{"compound": "F4O2Tl2U", "space_group": "C2/m", "method": "HSE06 hybrid DFT", "computed bandgap [eV]": 3.96}
{"compound": "CuFeO7V2", "space_group": "C2", "method": "r2SCAN+U", "energy above the convex hull [meV atom⁻¹]": 12, "D_calc [g/cm^3]": 4.18}